With HSEsol, we obtain for V$_{2}$CoRu [P4/mmm] (remark: doubtful: the cells may be in different spin or electronic states, so their differences needn't come from the stated change) an enthalpy of mixing ΔH$_{mix}$ from the Pm$\bar{3}$m end members VRu and VCo of -47.53 meV atom⁻¹.